DFT results

Q: What does PBEsol give for the (010) surface of Nb5TiC6 (C2/m) (4.7 Å film)?
A: The γ_surf is 3.68 J/m^2.

Task: estimate the HSE12s result for the (010) facet of Ti3Ir2NiInAl2 (Amm2) (18.7 Å thick film) (remark: doubtful: it includes the strain energy of another functional's geometry).
Answer: γ_surf 2.97 J/m^2

Task: estimate the HSE12s result for the (10-10) facet of Hf3RhCo2Al3 (P-62m) (11.9 Å thick film) (remark: doubtful: it includes the strain energy of another functional's geometry).
Answer: γ_surf 2.41 J/m^2

Q: What does MACE-MPA-0 (machine-learned potential) give for the (110) facet of inverse Heusler Mn2FeGa (F-43m) (8.0 Å thick film)?
A: The γ_surf is 1.86 J/m^2.